compound  space group  case  functional  remark  result
orthorhombic PdNi2AgCu2  Cmmm  -  PBEsol  -  magnetization M 0.14 μB/atom
rhombohedral Zr2PdAl3  R-3m  +1.5% [1-100] uniaxial strain  EAM (force field)  doubtful: it relaxed to a cell whose proportions differ from the given one's by over 8%  cell volume per atom 18.4 Å³/atom